Simulation summary

crystal, symmetry, system, functional, remark, result
titanium disilicide (TiSi₂), Fddd, "Al(Ti), a shortest, b intermediate, c longest", r2SCAN + defect scattering theory, not checked against measurements, "orientationally averaged specific residual resistivity (dilute limit) 25.0 μΩ cm per at.%; specific residual resistivity along the a axis (dilute limit) 26.6 μΩ cm per at.%; dilute-limit defect resistivity per at.% for current along b 23.0 μΩ cm per at.%; residual resistivity increase per at.% of defects along [001], dilute limit 25.4 μΩ cm per at.%"
bare Co(0001), -, "reaction Ru(EtCp)2 → C14H17Ru* + H* (by C-H scission; Ru(EtCp)2 = bis(ethylcyclopentadienyl)ruthenium) at a full inhibitor layer of (dimethylamino)trimethylsilane (bound by SiMe3(NMe2) → SiC5H14N* + ½ H2; 2.0 per nm²), less one molecule per cell,, 1.47 nm² cell, gas at 10 Pa", transition-state theory on rev-vdW-DF2//r2SCAN+rVV10, not checked against measurements; assumes that the H is carried off; the top may be a constrained point on the way into the layer; with estimated vibrations, "log₁₀ of the net reaction rate per surface site (s⁻¹) at 150 °C, side reactions ignored 0.9; log₁₀ of the net reaction rate per surface site (s⁻¹) at 250 °C, side reactions ignored 0.5; log₁₀ of the net reaction rate per surface site (s⁻¹) at 350 °C, side reactions ignored 0.2"
"O-site vacancy in amorphous quaternary In–Ga–Zn–O, In:Ga:Zn = 1:4:1", -, "174-atom supercell, sample 8", HSE06 (relaxed in HSE06) + transition-state theory with r2SCAN prefactors, a learned potential made the glass; not checked against measurements, "log10 D (cm²/s) at 100 °C, q = +2 -18.5; log10 D (cm²/s) at 200 °C, q = +2 -14.8; log10 D (cm²/s) at 300 °C, q = +2 -12.4; log10 D (cm²/s) at 400 °C, q = +2 -10.7"
the gas-phase reaction HfCpCl3 + cyclo[NHSiH2NHSiH2] → Hf(cyclo[NSiH2NHSiH2])Cl3 + CpH, -, second reactant: a molecular model of a silazane ring of two Si; surface modeled: silicon nitride, PBE0-D3(BJ)//ωB97X-D3(BJ), not checked against measurements; a structure keeps a stray imaginary mode, enthalpy change from reactants to products at 298 K 64.8 kJ/mol
seventh transition state in the aqueous cleavage of the Si-N bond of Si(NH2)2F-NHSiH3 (a cluster model of silicon nitride) by water (helped by H2PO4⁻), -, "3 further explicit waters, etchant at 1 mol/L, associative path; at this point: H transfer", ωB97M-V/SMD//B3LYP-D4, -, Si(central)–N(leaving) Wiberg index 0.55; IAO net charge q(Si) of the central atom 1.79 e; IAO charge on the leaving N -1.06 e
pair of neutral Ti and Cu atoms in vacuum, -, "pair potential normalized to the Coulomb repulsion of the bare nuclei, lowest electronic state obtained", scalar-relativistic r2SCAN, not checked against measurements; r2SCAN's free Ti atom has a configuration that isn't the lowest in CCSD(T), screening function at r = 0.8 Å 0.0165; screening function at r = 0.9 Å 0.0114; screening function at r = 1 Å 0.00779; screening function at r = 1.1 Å 0.00524; screening function at r = 1.2 Å 0.00347; screening function at r = 1.3 Å 0.00227
tetragonal (P42/nmc) HfO2 with Al on 6.25% of the cation sites and compensating vacancies on 1.56% of the O sites, -, "clamped to the polar phase's (111) plane at +3% biaxial strain, in its own lowest orientation, one quasi-random Hf30Al2O63 cell", HSE06 on r2SCAN+rVV10 geometries, "the same calculation in r2SCAN+rVV10 missed its lab check; the tetragonal cell is distorted, and is tetragonal only on average", energy difference ΔE w.r.t. the monoclinic (m) film 30.9 meV per formula unit
a-SiO₂ with an OH site density of 4.1 sites/nm², -, "reaction O-H* + HfCp(NMe2)3 → O-Hf(C5H5)(NMe2)2* + HNMe2 (HfCp(NMe2)3 = (cyclopentadienyl)tris(dimethylamido)hafnium) at a full inhibitor layer of (dimethylamino)trimethylsilane (bound by SiMe3(NMe2) + H* → SiC3H9* + C2H7N; 2.8 per nm²), A = 1.45 nm², P = 10 Pa", transition-state theory on optB88-vdW//r2SCAN+rVV10, "not checked against measurements; a spectator ligand has slipped on or left its metal; from a constrained structure, not a true saddle; one patch of a glass that a learned potential made; the slab has a lower form; with estimated vibrations", "log₁₀ of the net reaction rate per surface site (s⁻¹) at 150 °C, side reactions ignored -23.1; log₁₀ of the net reaction rate per surface site (s⁻¹) at 250 °C, side reactions ignored -19.7; log₁₀ of the net reaction rate per surface site (s⁻¹) at 350 °C, side reactions ignored -17.3"